Computed values

compound & space group & system & method & remark & quadrupolar coupling constant of ⁹¹Zr [MHz] \\
\hline
monoclinic zirconia & P2_1/c, monoclinic & strontium-vacancy pair (Sr_Zr–v_O), charge -1, spin 1/2, on the O site with 3 Zr at a mean 2.09 Å, about C1 symmetry, nucleus: Zr with 6 O at 2.00 to 2.28 Å, 3.59 Å from the atom with the most spin & DD-PBE0 on HSE06 geometries & not checked against measurements; the sign means little, as η is near 1 & -48.3 \\